We ran DFT (r2SCAN) on Ti4C3N (Pm-3m) (wavelength: 633, thickness: 10) and found that its least plasma energy over polarisations is 4.82 eV, its ratio of the second-greatest to the greatest of the three principal plasma energies is 1, its reflectance at 633 nm is 39 %, its plasmonic quality −ε1/ε2 at 633 nm is 0.00, its lightness L* is 69 and its redness a* is 2.